First-principles data

| compound | symmetry | case | functional | ionization potential (semilocal DFT) [eV] | semilocal EA [eV] |
|---|---|---|---|---|---|
| Sr₂GaSbO₆(1 0 0) surface | I4/m | - | r²SCAN | 7.02 | 4.77 |
| lithium rhenium oxide (Li₄Re₂O₉) | P-3c1 | (0001) surface plane | r²SCAN | 5.87 | 3.24 |